Computed values

r2SCAN predicts that SrBi2O6 [P-31m] has a nearest neighbours (Bi–O) of 2.11 Å and a nearest neighbours (Sr–O) of 2.56 Å.